According to r2SCAN+rVV10, amorphous Al2O3-SnO2-In2O3 (28.6 mol% Al2O3 and 14.3 mol% In2O3, balance SnO2) (remark: a learned potential made the glass) has a Cahill-Pohl lower limit to the thermal conductivity at 300 K of 1.1 W/(m K), a high-temperature limit of the Cahill-Pohl minimum thermal conductivity of 1.3 W/(m K), a speed of sound (longitudinal) of 5.91 km s⁻¹ and a transverse sound speed cT of 3.08 km s⁻¹.
At the r2SCAN+rVV10 level, amorphous Si0.81B0.19OxNy (N/(N+O) = 0.06) (remark: a learned potential made the glass) shows a Cahill-Pohl lower limit to the thermal conductivity at 300 K of 1.0 W/(m K), a high-temperature limit of the Cahill-Pohl minimum thermal conductivity of 1.2 W/(m K), a speed of sound (longitudinal) of 5.55 km s⁻¹ and a transverse sound speed cT of 3.37 km s⁻¹.
At the r2SCAN+rVV10 level, amorphous Hf0.76Si0.17Al0.07O1.965 (remark: a learned potential made the glass) shows a Cahill-Pohl lower limit to the thermal conductivity at 300 K of 0.92 W/(m K), a high-temperature limit of the Cahill-Pohl minimum thermal conductivity of 1.0 W/(m K), a speed of sound (longitudinal) of 4.77 km s⁻¹ and a transverse sound speed cT of 2.53 km s⁻¹.
At the r2SCAN+rVV10 level, amorphous Si0.8Al0.2OxNy (N/(N+O) = 0.8) (remark: a learned potential made the glass) shows a Cahill-Pohl lower limit to the thermal conductivity at 300 K of 1.5 W/(m K), a high-temperature limit of the Cahill-Pohl minimum thermal conductivity of 2.2 W/(m K), a speed of sound (longitudinal) of 9.31 km s⁻¹ and a transverse sound speed cT of 5.34 km s⁻¹.
At the r2SCAN+rVV10 level, amorphous In15S85 (remark: a learned potential made the glass; its conductivities tend to be high) shows a Cahill-Pohl lower limit to the thermal conductivity at 300 K of 0.33 W/(m K), a high-temperature limit of the Cahill-Pohl minimum thermal conductivity of 0.34 W/(m K), a speed of sound (longitudinal) of 2.65 km s⁻¹ and a transverse sound speed cT of 1.40 km s⁻¹.
According to r2SCAN+rVV10, amorphous Si51Ta31Hf18 oxide (remark: a learned potential made the glass) has a Cahill-Pohl lower limit to the thermal conductivity at 300 K of 0.78 W/(m K), a high-temperature limit of the Cahill-Pohl minimum thermal conductivity of 0.84 W/(m K), a speed of sound (longitudinal) of 4.16 km s⁻¹ and a transverse sound speed cT of 2.44 km s⁻¹.
At the r2SCAN+rVV10 level, amorphous Ti71Nb9Te20 oxide (remark: a learned potential made the glass) shows a Cahill-Pohl lower limit to the thermal conductivity at 300 K of 0.97 W/(m K), a high-temperature limit of the Cahill-Pohl minimum thermal conductivity of 1.1 W/(m K), a speed of sound (longitudinal) of 5.15 km s⁻¹ and a transverse sound speed cT of 2.83 km s⁻¹.
According to r2SCAN+rVV10, amorphous Zr0.42Hf0.32Si0.26O2 (remark: a learned potential made the glass) has a Cahill-Pohl lower limit to the thermal conductivity at 300 K of 0.97 W/(m K), a high-temperature limit of the Cahill-Pohl minimum thermal conductivity of 1.1 W/(m K), a speed of sound (longitudinal) of 5.13 km s⁻¹ and a transverse sound speed cT of 2.75 km s⁻¹.
According to r2SCAN+rVV10, amorphous Zr36Hf26Nb23Y15 oxide (remark: a learned potential made the glass) has a Cahill-Pohl lower limit to the thermal conductivity at 300 K of 0.99 W/(m K), a high-temperature limit of the Cahill-Pohl minimum thermal conductivity of 1.1 W/(m K), a speed of sound (longitudinal) of 5.29 km s⁻¹ and a transverse sound speed cT of 2.76 km s⁻¹.
According to r2SCAN+rVV10, amorphous Zr0.34La0.31Mg0.24Hf0.11OxNy (N/(N+O) = 0.12) (remark: a learned potential made the glass) has a Cahill-Pohl lower limit to the thermal conductivity at 300 K of 0.92 W/(m K), a high-temperature limit of the Cahill-Pohl minimum thermal conductivity of 1.0 W/(m K), a speed of sound (longitudinal) of 5.26 km s⁻¹ and a transverse sound speed cT of 2.73 km s⁻¹.
At the r2SCAN+rVV10 level, amorphous SiO2-Al2O3 (30.7 mol% Al2O3, balance SiO2) (remark: a learned potential made the glass) shows a Cahill-Pohl lower limit to the thermal conductivity at 300 K of 1.1 W/(m K), a high-temperature limit of the Cahill-Pohl minimum thermal conductivity of 1.3 W/(m K), a speed of sound (longitudinal) of 6.26 km s⁻¹ and a transverse sound speed cT of 3.61 km s⁻¹.
At the r2SCAN+rVV10 level, amorphous Zr56Ti23Al21 oxide (remark: a learned potential made the glass) shows a Cahill-Pohl lower limit to the thermal conductivity at 300 K of 1.1 W/(m K), a high-temperature limit of the Cahill-Pohl minimum thermal conductivity of 1.3 W/(m K), a speed of sound (longitudinal) of 6.07 km s⁻¹ and a transverse sound speed cT of 3.17 km s⁻¹.
According to r2SCAN+rVV10, amorphous La33Ta29Ti20Ge18 oxide (remark: a learned potential made the glass) has a Cahill-Pohl lower limit to the thermal conductivity at 300 K of 0.78 W/(m K), a high-temperature limit of the Cahill-Pohl minimum thermal conductivity of 0.85 W/(m K), a speed of sound (longitudinal) of 4.36 km s⁻¹ and a transverse sound speed cT of 2.23 km s⁻¹.
At the r2SCAN+rVV10 level, amorphous TiO2-GeO2-Ta2O5 (38.6 mol% GeO2 and 17 mol% Ta2O5, balance TiO2) (remark: a learned potential made the glass) shows a Cahill-Pohl lower limit to the thermal conductivity at 300 K of 0.81 W/(m K), a high-temperature limit of the Cahill-Pohl minimum thermal conductivity of 0.87 W/(m K), a speed of sound (longitudinal) of 4.26 km s⁻¹ and a transverse sound speed cT of 2.40 km s⁻¹.
At the r2SCAN+rVV10 level, amorphous Si0.67N0.33 (2.327 g/cm3) (remark: a learned potential made the glass) shows a Cahill-Pohl lower limit to the thermal conductivity at 300 K of 1.2 W/(m K), a high-temperature limit of the Cahill-Pohl minimum thermal conductivity of 1.6 W/(m K), a speed of sound (longitudinal) of 8.24 km s⁻¹ and a transverse sound speed cT of 5.03 km s⁻¹.
According to r2SCAN+rVV10, amorphous Al55Y40Zr5 oxide (remark: a learned potential made the glass) has a Cahill-Pohl lower limit to the thermal conductivity at 300 K of 1.1 W/(m K), a high-temperature limit of the Cahill-Pohl minimum thermal conductivity of 1.4 W/(m K), a speed of sound (longitudinal) of 6.40 km s⁻¹ and a transverse sound speed cT of 3.40 km s⁻¹.